DFT results

When Cl at the Σ9 (221)[1-10] symmetric tilt boundary in face-centred cubic Rh (solute concentration per unit boundary area: 1.15 nm⁻²) is calculated with RPBE (remark: the same calculation in r2SCAN missed its lab check), the E_seg at the most stable site (reference: most stable site in bulk Rh, negative = bound) is -1.12 eV.